Within transition-state theory on rev-vdW-DF2//r2SCAN+rVV10, the reaction O-H* + SiMe3(NMe2) → O-SiMe3* + HNMe2 (SiMe3(NMe2) = (dimethylamino)trimethylsilane) on a-SiO<sub>2</sub> with an OH site density of 4.1 sites/nm² (1.45 nm² cell, gas at 10 Pa) (remark: not checked against measurements; one patch of a glass that a learned potential made; the slab has a lower form) is found to have a −k<sub>B</sub> d ln k<sub>des</sub>/d(1/T) of the gaseous product at 250 °C of 0.39 eV and a log10[k<sub>des</sub>(product) (s⁻¹)] at 250 °C of 12.0.